Calculations on one impact of a neutral 35 eV Ar atom on pristine monoclinic HfO2(-111) (incident along the normal, aimed at a point 0.1 Å from the highest atom, which is O, on a line that passes 0.10 Å from O at the top and 1.82 Å from Hf 0.9 Å below the top, slab at 0 K, at the moment of the greatest force on the projectile) with r2SCAN molecular dynamics (remark: one trajectory, not a mean) yield a force on the projectile of 34.3 eV/Å, a distance from the projectile to the nearest O atom of 1.49 Å, a depth of the projectile (below the host's highest atom, negative above it) of -1.01 Å and a kinetic energy of the projectile of 11.29 eV.
With rev-vdW-DF2, we obtain for the band of the Si-O stretch of O bonded to Hf and Si (the lower in wavenumber of 2 such; one mode per cell) at the reacting site after the step O-H* + O-Hf(C5H5)(NMe2)2* → (O)2Hf(C5H5)(NMe2)* + HNMe2 (earlier: HfCp(NMe2)3 binds at O-H and loses NMe2 as HNMe2) on amorphous SiO2 with 4.1 OH/nm² (simulation cell of 1.5 nm²) (remark: not checked against measurements; one small patch, and a learned potential made the glass; the product may have lower forms) an infrared intensity (per cell, field normal to the surface) of 1.3 km/mol.